Task: estimate the rev-vdW-DF2 result for Ru_Al in NiAl(100) (Al termination, depth 2.9 Å) (remark: this method missed its lab check on pure metals).
Answer: E_seg (vs. equivalent site 5.7 Å deep, negative when this site is preferred) -0.71 eV

Q: What does DFT (PBEsol) give for a kink in the A-type step on the (111) surface of Ir in Fm-3m (Ir atom with coordination number 8 (cutoff 3.25 Å) on the unreconstructed (659) vicinal surface, kink spacing 9.5 Å, terrace width 8.9 Å)?
A: The displacement u_⊥ from the bulk lattice site (normal to the vicinal plane, positive outwards) is -0.12 angstrom, the average relative bond-length change Δd/d_bulk is -1.4 % and the occupied d-band center relative to the Fermi level is -3.04 eV.

Q: What does HISS give for P_N-Sc_Ga in α-GaN (N↑ − N↓ equivalent to 1 μB at q = +1 and 0 μB at q = 0) (remark: the pair isn't bound at some charges; such values missed their lab check)?
A: The Franck–Condon relaxation energy in charge state +1 after a vertical transition from charge state 0 is 0.57 eV, the HR factor, q = +1, starting at the q = 0 geometry is 14, the energy of the effective phonon mode at charge +1, 1D configuration coordinate for the +1/0 transition is 36 meV, the Franck–Condon relaxation energy in charge state 0 after a vertical transition from charge state +1 is 0.68 eV, the HR factor, q = 0, starting at the q = +1 geometry is 15 and the energy of the effective phonon mode at charge 0, 1D configuration coordinate for the +1/0 transition is 41 meV.

Q: What does r²SCAN+rVV10 give for a t-ZrO2 (112) slab in vacuum (P42/nmc, 8 cation layers) (3 O removed from each face of the 37 Å² slab cell with 2 F added for each one, indexed using cell edges of 3.6, 3.6 and 5.2 Å) (remark: not checked against measurements; the bare film is only metastable; it may have no barrier to the lower form; only metastable)?
A: The E(products) − E(reactants) per O replaced by 2 F when the clean slab reacts with HF and liberates H2O is -2.336 eV and the Δ(E_vac − E_VBM) relative to the bare film (bulk VBM, mean of the two faces) is 2.75 eV.